Relaxed structures from a DFT study of P on Ga's site at the As core of the 30° Shockley partial in GaAs (F-43m)

They can include metastable forms and reference structures, such as a clean host or a free molecule. Learned potentials proposed many of the starting structures, and made any amorphous part.

The defect in the dipole's cell (As288Ga287P, charge +2), relaxed in r2SCAN:
576
Lattice="21.4436 -19.6645 0.9696 20.3312 19.6645 -0.8532 0 0 16.0337" pbc="T T T"
As 12.497 9.406 -0.36
Ga 28.766 10.181 -0.293
As 17.197 6.13 -0.183
As 24.163 6.134 -0.153
Ga 19.519 6.94 -0.152
Ga 26.473 6.942 -0.207
As 19.492 9.394 -0.164
As 26.443 9.415 -0.212
Ga 14.832 10.216 -0.233
Ga 21.806 10.207 -0.159
As 14.859 12.676 -0.206
Ga 24.112 13.487 -0.151
As 21.922 2.858 -0.072
Ga 17.265 3.68 -0.117
Ga 24.229 3.675 -0.099
As 21.81 12.662 -0.122
Ga 17.189 13.49 -0.132
As 24.126 15.936 -0.074
Ga 22.038 0.404 0.044
As 17.25 15.946 -0.046
Ga 19.577 16.782 -0.018
As 12.966 -0.469 0.143
Ga 15.224 0.408 0.052
Ga 26.866 -2.861 0.237
Ga 13.048 -2.925 0.281
As 29.296 -6.938 0.401
As 31.645 -3.587 0.395
P 10.72 -6.258 0.474
Ga 31.625 -6.069 0.495
As 10.735 -3.929 0.483
As 8.454 -6.985 0.588
Ga 6.075 -2.886 0.724
Ga 34 -2.809 0.861
As 6.142 -0.423 0.861
Ga 3.897 0.451 0.969
As 41.223 -0.42 1.101
Ga 38.932 0.414 1.161
As 4.221 2.888 1.204
As 34.163 -0.365 1.28
Ga 6.586 3.678 1.265
As 6.64 6.136 1.368
Ga 34.49 3.741 1.507
As 34.529 6.188 1.54
Ga 8.983 6.929 1.557
Ga 11.331 10.253 1.617
As 11.428 2.799 1.683
As 32.191 2.992 1.675
As 13.691 6.127 1.721
Ga 29.907 6.965 1.672
As 29.884 9.417 1.707
As 9.605 -0.664 1.763
Ga 13.746 3.673 1.799
Ga 27.681 3.667 1.848
As 27.62 6.129 1.79
Ga 16.021 6.945 1.806
As 16.004 9.401 1.784
As 22.966 9.391 1.84
Ga 18.328 10.214 1.838
Ga 25.274 10.197 1.808
As 25.282 12.65 1.819
As 18.439 2.861 1.911
As 25.384 2.853 1.909
Ga 20.753 3.674 1.919
As 20.685 6.126 1.861
Ga 22.997 6.936 1.852
As 18.344 12.671 1.874
Ga 20.66 13.491 1.893
As 23.223 -0.42 2.047
As 30.044 -0.412 1.954
Ga 25.525 0.399 2.008
As 20.705 15.946 1.978
Ga 23.013 16.784 1.963
As 16.285 -0.406 2.115
Ga 11.776 0.392 2.082
Ga 18.589 0.416 2.068
As 18.73 -16.786 2.21
Ga 21.04 -15.955 2.176
As 21.048 -3.683 2.189
Ga 16.435 -2.85 2.215
Ga 23.364 -2.87 2.191
As 21.106 -13.5 2.252
Ga 16.503 -12.675 2.312
Ga 23.426 -12.682 2.261
As 16.509 -10.221 2.337
As 23.45 -10.227 2.289
Ga 18.82 -9.405 2.289
Ga 25.777 -9.415 2.332
As 18.792 -6.952 2.275
As 25.768 -6.959 2.306
Ga 14.19 -6.121 2.312
Ga 21.11 -6.134 2.257
As 14.128 -3.684 2.318
As 28.054 -3.681 2.284
Ga 30.376 -2.825 2.321
Ga 11.855 -9.482 2.427
As 11.829 -6.97 2.433
Ga 28.096 -6.137 2.378
Ga 32.171 0.65 2.377
As 30.452 -10.261 2.484
As 32.796 -6.936 2.535
Ga 9.515 -3.026 2.47
Ga 7.238 -6.165 2.669
As 7.217 -3.739 2.684
Ga 35.137 -6.149 2.757
As 35.191 -3.692 2.843
Ga 7.494 0.4 2.754
Ga 37.544 -2.888 2.938
As 2.831 -0.419 2.977
Ga 0.543 0.426 3.037
As 37.79 -0.434 3.148
Ga 35.506 0.365 3.246
As 7.804 2.814 3.257
As 35.617 2.858 3.462
Ga 33.37 7.002 3.549
Ga 10.174 3.586 3.61
As 10.167 6.069 3.593
As 12.498 9.405 3.649
Ga 31.084 3.839 3.689
As 31.05 6.259 3.682
Ga 12.496 6.932 3.699
Ga 28.725 10.206 3.733
As 14.933 2.86 3.847
As 28.842 2.858 3.84
As 17.195 6.129 3.826
Ga 26.462 6.937 3.802
As 19.494 9.396 3.842
As 26.427 9.392 3.8
Ga 14.83 10.221 3.776
Ga 21.81 10.211 3.85
As 14.85 12.683 3.805
As 21.92 2.853 3.933
Ga 17.262 3.677 3.895
Ga 24.223 3.666 3.908
As 24.159 6.122 3.854
Ga 19.517 6.941 3.858
As 21.828 12.668 3.878
Ga 17.181 13.491 3.881
Ga 24.139 13.494 3.857
As 24.169 15.95 3.934
Ga 22.068 0.403 4.042
Ga 28.916 0.374 3.979
As 17.232 15.947 3.975
Ga 19.556 16.78 3.997
As 19.771 -0.415 4.063
As 26.63 -0.424 4.056
Ga 15.07 0.422 4.091
As 22.183 -16.779 4.174
Ga 17.578 -15.963 4.232
Ga 24.511 -15.948 4.184
As 17.58 -3.684 4.217
As 24.534 -3.693 4.219
Ga 19.889 -2.865 4.183
As 12.741 -0.424 4.206
As 17.639 -13.502 4.3
As 24.584 -13.495 4.268
Ga 19.95 -12.682 4.264
Ga 26.918 -12.687 4.33
As 19.965 -10.225 4.293
As 26.952 -10.226 4.35
Ga 15.351 -9.412 4.344
Ga 22.284 -9.409 4.289
As 15.295 -6.961 4.327
As 22.265 -6.955 4.271
Ga 17.619 -6.133 4.265
Ga 24.589 -6.145 4.295
Ga 12.951 -2.862 4.314
Ga 26.853 -2.869 4.253
As 13.038 -10.206 4.425
As 29.3 -6.935 4.409
As 31.661 -3.585 4.4
Ga 29.287 -9.408 4.46
Ga 10.621 -6.102 4.515
Ga 31.632 -6.068 4.501
As 10.645 -3.643 4.526
As 8.373 -7.005 4.626
Ga 6.142 -2.884 4.753
As 6.41 -0.431 4.827
Ga 34.04 -2.846 4.854
Ga 4.079 0.426 4.941
Ga 32.257 0.646 4.86
As 41.151 -0.421 5.13
Ga 38.862 0.418 5.204
As 4.248 2.878 5.202
As 34.38 -0.431 5.276
Ga 6.597 3.675 5.258
As 6.65 6.136 5.362
Ga 34.506 3.762 5.48
As 34.527 6.212 5.538
As 32.229 2.974 5.638
Ga 8.989 6.93 5.557
Ga 11.332 10.256 5.625
As 11.39 2.793 5.716
As 13.682 6.118 5.735
Ga 29.898 6.993 5.711
As 29.887 9.435 5.719
Ga 13.73 3.658 5.818
Ga 27.671 3.674 5.827
As 27.615 6.132 5.799
Ga 16.015 6.94 5.814
As 16.002 9.397 5.79
As 22.959 9.385 5.85
Ga 18.329 10.21 5.844
Ga 25.262 10.193 5.817
As 30.245 -0.353 5.948
As 18.444 2.861 5.916
As 25.376 2.852 5.918
Ga 20.755 3.672 5.927
As 20.684 6.123 5.868
Ga 22.994 6.932 5.857
As 25.251 12.645 5.853
As 18.349 12.666 5.876
Ga 20.667 13.491 5.894
Ga 18.604 0.414 6.041
Ga 25.486 0.397 6.047
As 20.712 15.946 5.976
Ga 23.02 16.788 5.958
As 16.31 -0.413 6.061
As 23.195 -0.425 6.074
As 18.714 -16.782 6.223
Ga 21.029 -15.952 6.188
As 21.041 -3.685 6.203
Ga 16.421 -2.86 6.21
Ga 23.356 -2.874 6.203
As 21.1 -13.496 6.262
Ga 16.501 -12.663 6.316
Ga 23.42 -12.674 6.271
As 16.497 -10.21 6.345
As 23.449 -10.219 6.298
Ga 18.809 -9.4 6.299
Ga 25.779 -9.408 6.342
As 18.77 -6.948 6.279
As 25.775 -6.95 6.314
Ga 14.16 -6.147 6.347
Ga 21.092 -6.137 6.263
As 14.125 -3.7 6.288
As 28.078 -3.662 6.288
Ga 30.404 -2.787 6.319
Ga 11.628 0.4 6.278
Ga 11.865 -9.444 6.444
As 11.867 -7.001 6.423
Ga 28.106 -6.123 6.384
As 30.454 -10.26 6.489
As 32.794 -6.933 6.546
Ga 9.506 -2.99 6.65
Ga 7.209 -6.204 6.655
As 7.218 -3.769 6.725
Ga 35.134 -6.147 6.777
As 35.176 -3.688 6.879
As 2.868 -0.412 6.917
Ga 37.523 -2.874 6.959
Ga 0.576 0.426 6.994
Ga 7.346 0.447 6.955
As 37.703 -0.412 7.204
As 9.515 -0.599 7.259
Ga 35.407 0.452 7.334
As 7.759 2.861 7.289
As 35.595 2.916 7.48
Ga 10.149 3.613 7.632
As 10.158 6.087 7.606
Ga 33.366 6.996 7.568
Ga 31.085 3.72 7.674
As 31.069 6.177 7.676
Ga 12.493 6.939 7.709
As 12.499 9.41 7.657
Ga 28.712 10.217 7.729
As 28.814 2.88 7.838
As 17.2 6.136 7.834
Ga 26.454 6.928 7.81
As 26.422 9.382 7.806
Ga 14.835 10.218 7.784
As 14.863 12.678 7.811
Ga 29.002 0.434 7.912
As 14.954 2.859 7.853
As 21.916 2.85 7.945
Ga 17.269 3.688 7.899
Ga 24.221 3.665 7.918
As 24.15 6.119 7.864
Ga 19.52 6.943 7.865
As 19.491 9.396 7.853
Ga 21.804 10.208 7.859
As 21.804 12.662 7.895
Ga 17.195 13.491 7.885
Ga 24.105 13.484 7.869
As 24.131 15.936 7.944
As 26.701 -0.413 8.032
As 17.25 15.947 7.971
Ga 19.577 16.782 8
As 19.729 -0.413 8.081
Ga 15.223 0.426 8.069
Ga 22.032 0.399 8.061
As 22.191 -16.78 8.172
Ga 17.576 -15.954 8.247
Ga 24.518 -15.95 8.182
As 17.565 -3.681 8.226
As 24.542 -3.687 8.224
Ga 19.873 -2.862 8.193
As 12.976 -0.445 8.159
As 17.633 -13.494 8.31
As 24.587 -13.497 8.267
Ga 19.946 -12.678 8.274
Ga 26.923 -12.695 8.331
As 19.963 -10.22 8.3
Ga 22.282 -9.406 8.298
As 22.261 -6.952 8.276
Ga 17.618 -6.132 8.288
Ga 24.589 -6.141 8.3
Ga 12.99 -2.899 8.303
Ga 26.864 -2.862 8.253
As 13.024 -10.212 8.448
As 26.954 -10.232 8.355
Ga 15.335 -9.408 8.36
As 15.306 -6.955 8.351
As 29.297 -6.938 8.417
As 31.645 -3.587 8.411
Ga 29.287 -9.412 8.466
Ga 10.717 -6.292 8.49
Ga 31.626 -6.069 8.511
As 10.762 -3.887 8.497
As 8.391 -7.012 8.614
Ga 6.086 -2.887 8.743
Ga 34 -2.807 8.877
As 6.136 -0.419 8.88
Ga 3.895 0.451 8.986
As 41.223 -0.42 9.118
Ga 38.932 0.415 9.177
As 4.218 2.89 9.221
As 34.164 -0.364 9.295
Ga 6.577 3.695 9.283
As 6.638 6.148 9.385
Ga 34.485 3.755 9.526
As 34.519 6.207 9.56
Ga 8.984 6.933 9.574
Ga 11.332 10.255 9.634
As 11.432 2.818 9.7
As 32.19 2.994 9.69
As 13.694 6.136 9.739
Ga 29.903 6.983 9.685
As 29.889 9.427 9.704
As 9.584 -0.606 9.782
Ga 13.75 3.683 9.815
As 27.62 6.128 9.804
Ga 16.023 6.95 9.823
As 16.006 9.405 9.802
Ga 25.264 10.199 9.815
As 18.438 2.86 9.927
As 25.383 2.851 9.926
Ga 20.751 3.672 9.936
Ga 27.68 3.668 9.865
As 20.682 6.124 9.878
Ga 22.993 6.933 9.868
As 22.96 9.388 9.858
Ga 18.33 10.217 9.856
As 18.348 12.672 9.895
As 25.26 12.651 9.85
Ga 20.666 13.492 9.915
As 30.044 -0.411 9.97
Ga 25.524 0.398 10.025
As 20.706 15.946 9.996
Ga 23.015 16.781 9.975
As 16.285 -0.409 10.127
As 23.222 -0.422 10.064
Ga 11.77 0.41 10.088
Ga 18.586 0.415 10.085
As 18.729 -16.785 10.224
Ga 21.039 -15.954 10.192
As 21.046 -3.684 10.204
Ga 16.42 -2.856 10.229
Ga 23.362 -2.872 10.207
As 21.105 -13.499 10.266
Ga 16.495 -12.666 10.331
Ga 23.426 -12.681 10.277
As 23.449 -10.226 10.303
Ga 18.81 -9.402 10.308
Ga 25.776 -9.416 10.348
As 25.767 -6.959 10.32
As 18.776 -6.949 10.293
Ga 21.097 -6.136 10.275
As 14.124 -3.696 10.316
As 28.054 -3.681 10.3
Ga 30.375 -2.825 10.338
As 16.496 -10.213 10.353
Ga 14.155 -6.145 10.366
Ga 28.095 -6.137 10.393
Ga 9.541 -2.991 10.41
Ga 32.171 0.651 10.392
As 30.453 -10.258 10.501
Ga 11.865 -9.441 10.483
As 11.863 -6.996 10.531
As 32.797 -6.934 10.552
Ga 7.217 -6.191 10.614
As 7.246 -3.752 10.685
Ga 35.139 -6.149 10.773
Ga 7.491 0.427 10.763
As 35.191 -3.691 10.859
Ga 37.545 -2.887 10.955
As 2.831 -0.421 10.996
Ga 0.544 0.425 11.055
As 37.791 -0.434 11.164
Ga 35.507 0.366 11.26
As 7.796 2.833 11.274
As 35.617 2.858 11.474
Ga 10.169 3.59 11.624
As 10.167 6.073 11.613
Ga 33.37 7 11.59
Ga 31.084 3.837 11.704
As 31.049 6.257 11.692
Ga 12.496 6.934 11.717
As 12.498 9.406 11.667
Ga 28.724 10.206 11.717
As 17.195 6.129 11.844
Ga 26.462 6.936 11.811
As 26.427 9.392 11.808
Ga 14.83 10.222 11.794
As 14.85 12.684 11.823
As 14.933 2.86 11.862
As 28.842 2.857 11.857
Ga 17.262 3.677 11.911
Ga 24.223 3.666 11.924
As 24.159 6.122 11.869
Ga 19.518 6.941 11.875
As 19.495 9.397 11.862
Ga 21.811 10.212 11.867
As 21.833 12.669 11.909
Ga 17.181 13.491 11.899
Ga 24.145 13.494 11.879
As 24.174 15.95 11.948
Ga 28.916 0.373 11.996
As 21.92 2.853 11.95
As 17.233 15.947 11.992
Ga 19.557 16.78 12.013
As 19.772 -0.415 12.079
As 26.63 -0.425 12.073
Ga 15.071 0.421 12.099
Ga 22.068 0.403 12.058
As 22.182 -16.779 12.19
Ga 17.578 -15.964 12.247
Ga 24.51 -15.947 12.201
As 17.584 -3.685 12.228
As 24.534 -3.693 12.235
Ga 19.891 -2.865 12.2
As 12.742 -0.426 12.209
As 17.64 -13.503 12.313
As 24.583 -13.495 12.285
Ga 19.951 -12.683 12.28
As 19.966 -10.225 12.306
Ga 22.285 -9.41 12.305
As 22.267 -6.956 12.284
Ga 17.626 -6.134 12.304
Ga 24.59 -6.146 12.31
Ga 12.953 -2.864 12.297
Ga 26.853 -2.869 12.27
Ga 26.917 -12.685 12.35
As 26.952 -10.225 12.368
Ga 15.352 -9.412 12.373
As 15.303 -6.962 12.365
As 29.3 -6.935 12.424
As 31.661 -3.585 12.416
As 13.038 -10.207 12.47
Ga 29.287 -9.407 12.477
Ga 10.623 -6.103 12.488
Ga 31.632 -6.068 12.517
As 10.644 -3.644 12.501
As 8.374 -7.005 12.599
Ga 6.149 -2.887 12.723
As 6.415 -0.433 12.832
Ga 34.041 -2.846 12.87
Ga 32.257 0.644 12.876
Ga 4.084 0.425 12.958
As 41.152 -0.421 13.148
Ga 38.863 0.417 13.221
As 4.248 2.877 13.219
As 34.381 -0.431 13.291
Ga 6.597 3.674 13.279
As 6.649 6.134 13.384
Ga 34.511 3.746 13.498
As 34.538 6.192 13.558
Ga 8.988 6.93 13.576
Ga 11.331 10.256 13.642
As 11.387 2.78 13.733
As 32.229 2.972 13.653
Ga 29.901 6.971 13.723
As 29.88 9.419 13.712
Ga 13.727 3.65 13.833
Ga 27.671 3.672 13.844
As 13.68 6.112 13.752
As 27.614 6.132 13.812
Ga 16.013 6.937 13.831
As 16.001 9.395 13.808
Ga 25.272 10.193 13.823
As 18.444 2.861 13.933
As 25.376 2.853 13.935
Ga 20.758 3.674 13.944
As 20.687 6.126 13.885
Ga 22.999 6.934 13.873
As 22.966 9.389 13.868
Ga 18.327 10.209 13.862
As 25.285 12.644 13.884
As 18.347 12.666 13.896
Ga 20.665 13.49 13.914
As 30.245 -0.355 13.964
As 20.714 15.946 13.992
Ga 23.022 16.79 13.968
As 16.311 -0.413 14.074
As 23.196 -0.423 14.091
Ga 18.608 0.416 14.057
Ga 25.487 0.398 14.064
As 18.715 -16.784 14.238
Ga 21.03 -15.953 14.204
As 21.045 -3.685 14.219
Ga 16.442 -2.856 14.222
Ga 23.359 -2.872 14.22
As 21.102 -13.498 14.277
Ga 16.509 -12.673 14.335
Ga 23.422 -12.675 14.288
As 23.451 -10.22 14.313
Ga 18.822 -9.405 14.318
As 18.793 -6.952 14.299
As 25.777 -6.95 14.33
Ga 21.109 -6.136 14.283
As 14.135 -3.692 14.283
As 28.078 -3.662 14.305
Ga 30.404 -2.788 14.336
Ga 11.635 0.382 14.28
As 16.511 -10.22 14.361
Ga 25.78 -9.408 14.36
Ga 14.2 -6.124 14.394
Ga 28.108 -6.123 14.401
As 30.453 -10.26 14.507
Ga 11.854 -9.485 14.499
As 11.828 -6.978 14.514
As 32.792 -6.934 14.563
Ga 7.241 -6.182 14.602
Ga 9.487 -3.028 14.591
As 7.199 -3.762 14.729
Ga 35.132 -6.147 14.794
As 35.175 -3.688 14.896
As 2.871 -0.412 14.934
Ga 37.524 -2.876 14.975
Ga 0.577 0.426 15.011
Ga 7.359 0.417 14.963
As 37.705 -0.416 15.22
As 9.535 -0.655 15.271
As 7.768 2.837 15.303
Ga 35.409 0.443 15.352
As 35.6 2.904 15.497
Ga 10.151 3.605 15.648
As 10.158 6.081 15.623
Ga 33.375 6.962 15.583
Ga 31.087 3.711 15.691
As 31.07 6.17 15.693
Ga 12.492 6.934 15.726
Ga 29.003 0.432 15.929
As 14.947 2.845 15.87
As 28.814 2.879 15.855
As 26.702 -0.413 16.049
As 19.733 -0.409 16.098
As 22.192 -16.78 16.189
Ga 24.519 -15.951 16.199
As 17.572 -3.678 16.243
As 24.545 -3.686 16.242
Ga 19.883 -2.858 16.21
Ga 17.579 -15.961 16.264
As 17.641 -13.501 16.327
As 24.588 -13.498 16.285
Ga 19.952 -12.682 16.292
As 19.972 -10.225 16.317
Ga 22.29 -9.407 16.316
As 22.273 -6.953 16.295
Ga 17.651 -6.128 16.303
Ga 24.597 -6.14 16.318
Ga 26.923 -12.697 16.352
As 26.954 -10.233 16.374
Ga 15.36 -9.425 16.375
As 15.339 -6.967 16.366
As 13.048 -10.24 16.464
Ga 29.286 -9.412 16.484
